First-principles data

We ran DFT (PBEsol) on vanadium substituting for titanium (site 1 of 3) in monoclinic ordered Zr₀.₂₅Ti₀.₇₅PtSi (Pm, monoclinic) (1 in 6) and found that its substitution energy is 1.23 eV.